ScGa2YN4 (Pmm2, No. 25) was studied in PBEsol, where its theoretical bandgap energy equals 1.17 eV.
Zn2LaBiO6 (R-3) was studied in DSH, where its theoretical direct gap Eg,dir equals 4.397 eV.
Ti2NiAl3 (Cmmm, No. 65) was studied in r²SCAN, where its volumetric mass density equals 4.446 g/cm³, its average nearest-neighbor distance equals 2.685 angstrom, its lattice parameter along the a axis equals 3.791 angstrom, its lattice parameter b equals 11.84 angstrom, its cell length c equals 3.919 angstrom and its ⟨d⟩ from the Ni site to its 12 NNs equals 2.714 angstrom.
Within Stillinger-Weber (force field), ordered Cd0.5Zn0.5Se0.875Te0.125 (P3m1, No. 156) is found to have a G_Hill of 27.99 GPa, a Young's modulus (Voigt–Reuss–Hill average) of 72.65 GPa, an elastic stiffness coefficient c11 of 110.0 GPa, an elastic stiffness coefficient c12 of 45.12 GPa, an elastic stiffness coefficient c13 of 35.24 GPa and an elastic stiffness coefficient c33 of 91.28 GPa.